{"compound": "monoclinic Al₅GaSb₆", "space_group": "Cm", "system": "(010) facet, 19.8 Å slab", "method": "GGA-PBE", "surface energy per unit area [J/m2]": 0.57}
{"compound": "SnSSe", "space_group": "Cm", "system": "sheet, 2 layers", "method": "r2SCAN+rVV10", "remark": "doubtful", "VBM depth below vacuum [eV]": 6.30}
{"compound": "B2 NiAl", "space_group": "Pm-3m", "system": "(110) surface, 16.2 Å film", "method": "GGA-PBEsol", "surface energy per unit area [J/m2]": 1.81}
{"compound": "trigonal Cs₃P₂Br₉", "space_group": "P3̄m1", "method": "SevenNet-0 (machine-learned potential)", "ΔE_f [eV atom⁻¹]": -1.09}
{"compound": "monoclinic Al₄PSbAs₂", "space_group": "Pm", "method": "HSE06@PBE", "calculated energy gap [eV]": 1.31}
{"compound": "WTe₂", "system": "Nb at the W position in a sheet, doped with 25% niobium", "method": "GGA-PBEsol", "vertical distance between the top and bottom atoms [angstrom]": 4.223, "average distance from the impurity site to the 8 nearest atoms [angstrom]": 2.816, "ΔA_atom/A_atom [%]": -0.448}
{"compound": "tetragonal RhNiAs", "space_group": "P4/nmm", "system": "(100) facet, 7.1 Å slab", "method": "LDA", "electronic density of states near the Fermi level (within about 0.2 eV) [states/eV per atom]": 0.613}
{"compound": "MgBr₂", "system": "ultrathin sheet", "method": "GGA-PBEsol", "average in-plane Young's modulus of the sheet [N/m]": 33.49}
{"compound": "orthorhombic TiV₂NbSi₄", "space_group": "Pmm2", "method": "AM05", "electronic density of states near the Fermi level (within about 0.4 eV) [states/eV per atom]": 0.628}
{"compound": "AlB3N2P2", "space_group": "Cm", "system": "neutral B vacancy (site 1 of 3), 32-atom cell", "method": "LDA", "net spin magnetization integrated over the cell [μB]": 1, "maximum local spin moment [μB]": 0.234}
{"compound": "monoclinic RuNiGe₂", "space_group": "P2₁", "method": "GGA-PBE", "lattice constant a [angstrom]": 4.752, "b-axis lattice constant [angstrom]": 4.827, "c-axis lattice parameter [angstrom]": 4.808, "density ρ [g/cc]": 9.184, "mean distance to the closest neighbouring atom [angstrom]": 2.444, "cell angle beta (conventional cell) [°]": 90.13}
{"compound": "orthorhombic LiAgF₂", "space_group": "Pmn2₁", "system": "(100) facet, 9.4 Å slab", "method": "GGA-PBEsol", "electron affinity χ [eV]": 4.84}